Computed values

## Au1 Zn1 Zr2(110) surface [#123], 6.6 Å film
r²SCAN+SOC results
surface energy γ: 1.57 J m-2

## Al1 As3 Ga5 Sb3 [#8], neutral point defect V_Ga (site 4 of 5), 36-atom cell, from the pure elements
vdW-DF-cx results
remark: doubtful: it includes the strain energy of another functional's geometry
E_f: 2.43 eV